DFT results

[RPBE] CuAl2-type AgIn2 (remark: not checked against measurements): ρλ along the a axis at constant λ = 9.97 ×10⁻¹⁶ Ω m², ρλ along the c axis at constant λ = 11.2 ×10⁻¹⁶ Ω m², directionally averaged resistivity–mean free path product, constant-λ approximation = 10.3 ×10⁻¹⁶ Ω m²
[LAK] ZrRhGe [Pnma], r2SCAN structure, axes b < a < c: ρλ along the a axis at constant λ = 23.7 ×10⁻¹⁶ Ω m², ρ₀λ product along b (constant mean free path approximation) = 15.2 ×10⁻¹⁶ Ω m², ρλ along the c axis at constant λ = 14.9 ×10⁻¹⁶ Ω m², product of bulk resistivity and electron mean free path ρ_0λ (constant λ, conductivity averaged over directions) = 17.1 ×10⁻¹⁶ Ω m²
[LAK] La1 Rh1 Si1 [P213, no. 198], r2SCAN structure: ρ₀λ product (constant mean free path approximation) = 37.9 ×10⁻¹⁶ Ω m²
[PBEsol] Co1 Ga5 Lu1 [P4/mmm, no. 123], r2SCAN structure: ρλ along the a axis at constant λ = 13.4 ×10⁻¹⁶ Ω m², ρλ along the c axis at constant λ = 23.7 ×10⁻¹⁶ Ω m², product of bulk resistivity and electron mean free path ρ_0λ (constant λ, conductivity averaged over directions) = 15.7 ×10⁻¹⁶ Ω m²
[r2SCAN] P2 Ti1 [Pnma, no. 62], r2SCAN structure, axes b < a < c: ρλ along the a axis at constant λ = 33.5 ×10⁻¹⁶ Ω m², ρ₀λ product along b (constant mean free path approximation) = 31.6 ×10⁻¹⁶ Ω m², ρλ along the c axis at constant λ = 68.2 ×10⁻¹⁶ Ω m², product of bulk resistivity and electron mean free path ρ_0λ (constant λ, conductivity averaged over directions) = 39.4 ×10⁻¹⁶ Ω m²
[HSE06] Li2AgSn [F-43m], r2SCAN structure: ρ₀λ product (constant mean free path approximation) = 12.2 ×10⁻¹⁶ Ω m²
[PBEsol] Ge1 Nb1 Pt1 [Pnma, no. 62], r2SCAN structure, axes b < a < c: ρλ along the a axis at constant λ = 20.8 ×10⁻¹⁶ Ω m², ρ₀λ product along b (constant mean free path approximation) = 21.5 ×10⁻¹⁶ Ω m², ρλ along the c axis at constant λ = 18.7 ×10⁻¹⁶ Ω m², product of bulk resistivity and electron mean free path ρ_0λ (constant λ, conductivity averaged over directions) = 20.3 ×10⁻¹⁶ Ω m²
[RPBE] Ir2P [Fm-3m] (remark: not checked against measurements; the phonons aren't converged; the lattice has imaginary phonons at 295 K in one or more functionals): ρ₀λ product (constant mean free path approximation) = 9.40 ×10⁻¹⁶ Ω m²
[LAK] La3TiSb5 [P63/mcm], r2SCAN structure (remark: without dispersion, so weakly bound layers or chains may lie too far apart): ρλ along the a axis at constant λ = 56.6 ×10⁻¹⁶ Ω m², ρλ along the c axis at constant λ = 19.0 ×10⁻¹⁶ Ω m², product of bulk resistivity and electron mean free path ρ_0λ (constant λ, conductivity averaged over directions) = 34.1 ×10⁻¹⁶ Ω m²
[r2SCAN+SOC] C2 La1 Ni1 [Amm2, no. 38], r2SCAN structure, axes a < b < c: ρλ along the a axis at constant λ = 12.0 ×10⁻¹⁶ Ω m², ρ₀λ product along b (constant mean free path approximation) = 18.2 ×10⁻¹⁶ Ω m², ρλ along the c axis at constant λ = 25.3 ×10⁻¹⁶ Ω m², product of bulk resistivity and electron mean free path ρ_0λ (constant λ, conductivity averaged over directions) = 16.9 ×10⁻¹⁶ Ω m²
[PBEsol] O1 Ti6 [P-31c, no. 163], r2SCAN structure: ρλ along the a axis at constant λ = 28.1 ×10⁻¹⁶ Ω m², ρλ along the c axis at constant λ = 20.8 ×10⁻¹⁶ Ω m², product of bulk resistivity and electron mean free path ρ_0λ (constant λ, conductivity averaged over directions) = 25.2 ×10⁻¹⁶ Ω m²
[PBEsol] Chevrel-phase TlMo6S8, r2SCAN structure: ρλ along the a axis at constant λ = 37.5 ×10⁻¹⁶ Ω m², ρλ along the c axis at constant λ = 42.2 ×10⁻¹⁶ Ω m², product of bulk resistivity and electron mean free path ρ_0λ (constant λ, conductivity averaged over directions) = 39.0 ×10⁻¹⁶ Ω m²
[r2SCAN] B1 Hf1 Rh3 [Pm-3m, no. 221], r2SCAN structure (remark: its Fermi surface is small, so slight doping could change this greatly; it has a gap, or nearly one, in some functional, so may be no metal): ρ₀λ product (constant mean free path approximation) = 646 ×10⁻¹⁶ Ω m²
[HSE06] Ir2 Y5 [C2/c, no. 15], r2SCAN structure, axes b < c < a: product of bulk resistivity and electron mean free path ρ_0λ (constant λ, conductivity averaged over directions) = 37.9 ×10⁻¹⁶ Ω m²
[LAK] LiGe [I41/a], r2SCAN structure (remark: its Fermi surface is small, so slight doping could change this greatly): ρλ along the a axis at constant λ = 313 ×10⁻¹⁶ Ω m², ρλ along the c axis at constant λ = 378 ×10⁻¹⁶ Ω m², product of bulk resistivity and electron mean free path ρ_0λ (constant λ, conductivity averaged over directions) = 332 ×10⁻¹⁶ Ω m²
[LAK] Os2B3 [P63/mmc], r2SCAN structure: ρλ along the a axis at constant λ = 13.7 ×10⁻¹⁶ Ω m², ρλ along the c axis at constant λ = 24.1 ×10⁻¹⁶ Ω m², product of bulk resistivity and electron mean free path ρ_0λ (constant λ, conductivity averaged over directions) = 16.0 ×10⁻¹⁶ Ω m²